With RPBE, we obtain for thorium interfacial diffusion at the coincidence-lattice interface of Ir(111) against Ta-terminated WC-type TaN(0001) (matched at 16:13 surface cells, rotated by 13.9°, TaN strained by 2.7% and 2.7%) (remark: the same calculation in r2SCAN missed its lab check; an idealized interface) an activation energy for diffusion along [$\bar{1}$01] (including any defect formation energy) of 2.51 eV, an activation energy for diffusion along [1$\bar{2}$1] (including any defect formation energy) of 2.51 eV, an activation energy difference relative to bulk diffusion, along the easiest direction of -0.35 eV and an activation enthalpy of s·δ·D$_{gb}$ relative to volume diffusion, lowest-energy direction of -0.98 eV. Calculations on the reaction B-O-H* + SiH3(NiPr2) → B-O-SiH3* + HNiPr2 (next cycle's ligand exchange; following O-H* + BCl3 → O-BCl2* + HCl and then O-BCl2* + H2O → O-BCl(OH)* + HCl and then O-BCl(OH)* + H2O → O-B(OH)2* + HCl; the grafted B is bonded to one O of the surface) on α-cristobalite SiO2(101) with 4.9 single silanols per nm² (1.63 nm² cell) with RPBE//r2SCAN+rVV10 (remark: r2SCAN+rVV10 missed its lab check on barriers) yield an intrinsic activation energy (adsorbed state to transition state) of 0.25 eV, a transition-state energy relative to the separated reactants of 0.61 eV, an E$_a$,rev (from adsorbed products) of 0.63 eV and an overall barrier height including desorption, max(E$_j$ − E$_i$) over all states i and later states j of 0.61 eV. Calculations on the reaction N-H* + ZrCl4 → N-ZrCl3* + HCl (first ligand exchange) on β-Si$_3$N$_4$(0001), surface coverage 6.0 NH$_2$ nm⁻² and 6.0 NH nm⁻² (1.50 nm² cell) with ωB97M-V//r2SCAN+rVV10 with a CCSD(T) cluster correction (remark: r2SCAN+rVV10 missed its lab check on barriers; a higher saddle may lie on the way; other bonds change too) yield a forward activation energy, maximum minimum-to-transition-state rise of 0.95 eV. With HSE06 on r2SCAN+rVV10 geometries, we obtain for tetragonal HfO$_2$:Ti (P42/nmc, Ti at 12.5% of cations) (clamped to the polar phase's (111) plane at -2% biaxial strain, in its own lowest orientation, one quasi-random Hf28Ti4O64 cell) (remark: not checked against measurements; the tetragonal cell is distorted, and is tetragonal only on average) a highest occupied level relative to that of the polar Pca2_1 film, aligned at the anions of -0.09 eV and a CBO with respect to the polar Pca21 film, aligned at the anions of -0.07 eV. With GGA-PBEsol, we obtain for rock-salt-structured MgO with Mg-site Cd substitution (8 in 16 f.u.) (one quasi-random cell, stress-free, space group P1, pseudocubic axes a ≤ b ≤ c, single domain at 0 K and fixed strain) (remark: the same calculation in r2SCAN+rVV10 missed its lab check; the gap is narrow, which makes responses unsure; r2SCAN+rVV10 misses the rise in permittivity seen in real (Be,Mg)O films) an average static dielectric constant of 24.1, an ε$_s$ along a of 22.6, a b-axis static dielectric constant of 23.3 and a zero-frequency relative permittivity for E ∥ c of 26.4. With r2SCAN+rVV10, we obtain for the reaction Sr-O + HCl → Sr-Cl + H-O of one molecule with one Sr-O bond in vitreous SrTiO$_3$ (at one 2.48 Å bond picked as typical, with the attacked Sr bonded to 6 O, and the leaving O to 1 Ti and 3 Sr at angles of 99°, 110° and 149° to the bond) (remark: a learned potential made the glass; other bonds change too; the molecule falls apart with no barrier; the attacked bond doesn't fully break) a zero-point contribution to the energy of reaction (referenced to the isolated molecule and pristine glass) of 0.15 eV. Calculations on an N vacancy near the interface of Si$_3$N$_4$ on the polar faces of Al$_{0.25}$Ga$_{0.75}$N (5.3 Å into the amorphous Si3N4 from interface 2, the N face, (000-1), of Al0.25Ga0.75N against Si3N4, total charge +2, reaction: H in the N vacancy → the vacancy + H on a nearby anion) with r²SCAN (remark: one path at one site in one model; a route with other bond changes is lower; not checked against measurements) yield an E$_a$,fwd of 1.83 eV. With r2SCAN+rVV10, we obtain for a shorted capacitor of wurtzite Al0.67Sc0.33N (0001) on Mo(110) and under Ti-ended TiN(111) (8 cation planes thick, ordered alloy with zigzag chains of the rarer cation, bcc Mo and rock-salt TiN strained to fit the film, abrupt single-domain model, polarized away from the top interface, planes counted from the interface that the polarization points away from) (remark: not checked against measurements; the top electrode is strained by up to 5.6%) a DOS at the Fermi level in cation layer 7 of 0.012 per eV per cation and a DOS at the Fermi level in cation layer 8 of 0.054 per eV per cation. Calculations on the complex formed by a phosphorus-for-silicon substitution and an aluminum-for-silicon substitution (PSi–AlSi) in hafnon (HfSiO$_4$) (charge -1, spin 1/2, about C1 symmetry, nucleus: Al with 4 O at 1.72 to 1.73 Å, part of the defect, 3.75 Å from the atom with the most spin) with HSE06 (remark: this charge is never the stable one) yield a ²⁷Al nuclear quadrupole coupling constant (NQCC) of -9.71 MHz, an EFG asymmetry parameter η of 0.21 and a Voronoi spin population of the atom of 0.000 electrons. With r²SCAN, we obtain for a potassium-for-tantalum substitution (KTa) in TaN [P$\bar{6}$2m] (the lowest of the inequivalent sites, rich limits set by the pure elements or spontaneous vacancies, ignoring other compounds) (remark: not checked against measurements; may not be converged with the cell's size) a solution energy of K under Ta-rich conditions, relative to bulk K of 5.27 eV and a solution energy of K under N-rich conditions, relative to bulk K of 2.57 eV. Calculations on an Sb atom dissolved interstitially in amorphous AlN (charge +1, mean over cells) with r2SCAN+rVV10 on r2SCAN geometries (remark: not checked against measurements; a learned potential made the glass; a lower path may be missing) yield an E$_m$ (10 Å, from lowest-energy site) of 5.59 eV. Calculations on the dissociation of adsorbed N$_2$H$_4$ into adsorbed NH$_2$NH and H on Rh(111) with 1.9 preadsorbed Cp ligands per nm² (1.57 nm² cell) with harmonic transition-state theory on r2SCAN+rVV10//rev-vdW-DF2 (remark: the same calculation in rev-vdW-DF2 missed its lab check on clean surfaces' barriers; any barrier to entering the layer is left out; the slab's lower magnetic state isn't used) yield a base-10 logarithm of the reaction probability per incident gas molecule at 300 °C, if not blocked by the layer of 0.0. With optB88-vdW on rev-vdW-DF2 geometries, we obtain for an ordered monolayer of the amine C6H7N (R-NH2 → RNH2*, R = phenyl) on bare Ru(10-10) (3.49 molecules per nm², 2 per cell) (remark: this kind of calculation missed its lab check; such changes were mostly too negative; noisy by about 0.05 eV; a ring has leant over, and binds through its carbons) a ΔWF upon coating of -1.99 eV. With TASK, we obtain for Si on Ga's site with added H near the interface of SiO2 on the polar faces of GaN (3.3 Å into the GaN from interface 1, the Ga face, (0001), of GaN against SiO2) (remark: one site in one model; its depth differs with its charge; the same calculation in HSE06 missed its lab check) an ε(+2/+1) − E$_{VBM}$, GaN of 1.84 eV and an ε(+1/0) − E$_{VBM}$, GaN of 2.36 eV. Calculations on HfH(cyclo[CCHCHCHCH])(NH)Cl adsorbed on Hf/N-terminated HfN(100) with rev-vdW-DF2 (remark: this method missed its lab check) yield a reaction energy of formation from solid hafnium and the gases CH$_4$, HCl, NH$_3$ and H$_2$ of -0.43 eV. With r2SCAN+rVV10, we obtain for a surface O atom (bonded to 4 Ga; 1.6 Å below the adsorbate-free surface's top heavy atom) beside intact adsorbed MoF6 on bare β-Ga2O3(010) (coverage 0.73 per nm²) (remark: the surface is metastable, as it has a lower form; partly dissociated, with a bond stretched by over 18%; at best metastable, as a reacted form is lower; a bond of the surface opens) an O-Ga bond length (min) of 1.88 angstrom and a longest O–Ga bond length of 2.12 angstrom. Calculations on the band of the torsion of CH3 bonded to C (one mode per cell) at the reacting site after the step Ru(dmbd)(CO)3 → Ru(dmbd)(CO)2* + CO* (dmbd = 2,3-dimethylbutadiene) on bare Mo(110) (1.1 nm² cell) with GGA-PBEsol (remark: not checked against measurements; the product may have lower forms) yield an IR intensity per cell with the field normal to the surface of 0.0 km/mol. With HSE06, we obtain for the complex formed by the oxygen vacancy and a chlorine-for-oxygen substitution (VO–ClO) in Cu$_2$O [Pn$\bar{3}$m] (in its lowest form at each charge) (remark: the supercell may bias an open shell's anisotropy; a charge isn't stable at this strain; not checked against measurements) a defect level E(0/-1) − E$_v$, hydrostatic strain with ΔV/V₀ = -1.5% of 1.403 eV, a defect level E(0/-1) − E$_v$, hydrostatic strain with ΔV/V₀ = +1.5% of 1.456 eV, a (0/-1) transition level above the valence band maximum under -2% biaxial (001) in-plane strain, for the lowest-energy orientation of 1.360 eV, a (0/-1) transition level above the valence band maximum under +2% biaxial (001) in-plane strain, for the lowest-energy orientation of 1.342 eV, a CTL (0/-1) from the valence band edge at -1% strain, [110] uniaxial loading, most favourable orientation of 1.385 eV and a CTL (0/-1) from the valence band edge at +1% strain, [110] uniaxial loading, most favourable orientation of 1.410 eV. With ωB97M-V/SMD//B3LYP-D4, we obtain for the third intermediate in the aqueous cleavage of the Si-O bond of SiF3-OSi(OH)3 (a cluster model of SiO2) by water (helped by F⁻) (3 further explicit waters, etchant at 1 mol/L, associative path; at this point: adduct) a Si(central)–O(leaving) Wiberg index of 0.34, a charge of the central Si in Knizia's intrinsic atomic orbital scheme of 1.96 e and a net atomic charge of the leaving O from IAO population analysis of -0.86 e. Calculations on the reaction Si-O + CH3OH → Si-OCH3 + H-O of one molecule with one Si-O bond in phosphosilicate glass (PSG) with P:Si = 1:8 (Si$_{32}$P$_4$O$_{74}$ model) (lowest found in a search over such bonds) with rev-vdW-DF2 on r2SCAN+rVV10 geometries (remark: barely checked against measurements; the glass is a bond-switching model; probably about 0.2 eV too low, to judge by coupled cluster on molecules) yield an E$_{TS}$ (vs. free gas + empty glass) of 0.26 eV. Calculations on Si at the Σ17 [001] (530) STGB in W (bcc) (interstitial, 1.14 solute atoms per nm²) with LAK + Landauer transport (remark: the same calculation in r2SCAN missed its lab check on pure metals' clean boundaries; may not be converged) yield a change in specific resistance relative to the clean grain boundary of -0.12 fΩ m², a RA product of 1.65 fΩ m², a mean electron reflection probability of 54.8 % and a ballistic Landauer conductance per unit area of 0.3325 ×10¹⁵ S/m². Calculations on N on O's site in hexagonal La2O3 [P-3m1] (net spin 1 μB at charge +6 and 0 μB at charge +5, in a metastable form at charge +5) with DD-r2SCAN (remark: it has rearranged away from the named sites; one charge is never the lowest (negative U); an unsure charge correction; from an extrapolated curve; such barriers missed their lab check, and real ones can be far lower) yield a ΔE$_b$ for electron capture, q = +6 (classical, from potential energy curves along the configuration coordinate) of 2.46 eV and an activation barrier for capture of an electron at charge +6, Marcus model of 1.88 eV. Calculations on an O atom (bonded to 2 In and 2 Zn; 3.79 Å from the defect) at an O vacancy holding one H (charge -1; as H on metal; the missing O was bonded to 3 In; nearest metals In at 2.1 Å, In at 2.2 Å, In at 2.3 Å, Zn at 3.1 Å and Zn at 3.2 Å) in amorphous InZnO_x (In/Zn = 1/1) with HSE06 on r2SCAN geometries (remark: such values missed their lab check; a learned potential made the glass; it may ionize in a larger cell; metals trap two of the electrons, and in HSE06 such forms are almost never as stable as charge +1) yield a ¹⁷O quadrupole coupling constant (C_Q) of -1.74 MHz. With r²SCAN, we obtain for near-interface O vacancy in SiO$_2$/Si(001) (0.0 Å into the Si from interface 1, total charge 0, reaction: Si-Si + NH3 → Si-NH2 + H-Si) (remark: one path at one site in one model; the bonds that change differ from those named; may include a change elsewhere in the stack; more than one step, with one saddle converged; not checked against measurements) an E$_a$,fwd of 1.97 eV and a reverse barrier of 1.39 eV.